| crystal | space group | case | theory | result |
|---|---|---|---|---|
| Ta4N5 | No. 87 | B on the N site (BN) (5-fold site), 1 of 20 replaced | DFT-r2SCAN | density of states within about 0.4 eV of the Fermi level 0.172 states/eV per atom |
| TaS2 | No. 166 | O on the S site (OS), doped with 12.5% oxygen | HISS | density of states within about 0.4 eV of the Fermi level 0.332 states/eV per atom |
| Sc4FeTe | No. 15 | - | DFT-PBEsol | density of states within about 0.4 eV of the Fermi level 0.944 states/eV per atom |
| Ba9Ga4 | I4/m | - | optB88-vdW | density of states within about 0.4 eV of the Fermi level 1.116 states/eV per atom |
| AuAg2Sn | No. 123 | - | DFT-r2SCAN | density of states within about 0.4 eV of the Fermi level 0.293 states/eV per atom |
| Pd9Au2Ag | No. 123 | In on the Au site (InAu), doped with 25% indium | DFT-PBEsol | density of states within about 0.4 eV of the Fermi level 1.036 states/eV per atom |
| Nb2CrIr9 | No. 123 | neutral Ir-site vacancy (VIr) (site 4 of 4), 48 atoms per supercell | DFT-PBEsol | density of states within about 0.4 eV of the Fermi level 0.664 states/eV per atom; spin polarisation near the Fermi level 23.69 %; net spin moment of the cell 4.342 μB; largest spin moment on one atom 1.681 μB |
| Sr2NiTaO6 | No. 87 | neutral Ta antisite on the Sr site (TaSr), 40 atoms per supercell | DFT-HSE06 | density of states within about 0.4 eV of the Fermi level 0.099 states/eV per atom; spin polarisation near the Fermi level 97.50 %; net spin moment of the cell 7 μB; largest spin moment on one atom 1.623 μB |
| HfTi2C2N | P3m1 | neutral N-on-C antisite (next to 6 Ti), 54-atom cell | r²SCAN+rVV10+SOC | density of states within about 0.4 eV of the Fermi level 0.225 states/eV per atom |
| BaAg2Al | No. 194 | Au on the Ag site (AuAg), 1 of 16 replaced | DFT-r2SCAN | density of states within about 0.4 eV of the Fermi level 0.513 states/eV per atom |
| Ni4AgCu4Sn3 | No. 8 | - | optPBE-vdW | density of states within about 0.4 eV of the Fermi level 0.527 states/eV per atom |
| Ni5AlSe2 | - | neutral Se antisite on the Ni site (SeNi) (10-fold site) in a sheet, 32 atoms per supercell | SCAN+rVV10 | density of states within about 0.4 eV of the Fermi level 0.538 states/eV per atom |
| TaW3S7Se | No. 6 | neutral Se antisite on the W site (SeW) (next to 5 S and 1 Se), 24 atoms per supercell | HSE06+D3(BJ) | density of states within about 0.4 eV of the Fermi level 0.259 states/eV per atom |
| LaNiRuGe2 | I-4m2 | neutral Ge-on-Ni antisite, 25-atom cell | DFT-r2SCAN | density of states within about 0.4 eV of the Fermi level 0.630 states/eV per atom |
| Ca2La2Ru | No. 10 | - | MS-PBEl | density of states within about 0.4 eV of the Fermi level 0.930 states/eV per atom |
| Pd2Au4InSn7 | No. 1 | - | DFT-r2SCAN | density of states within about 0.4 eV of the Fermi level 0.350 states/eV per atom |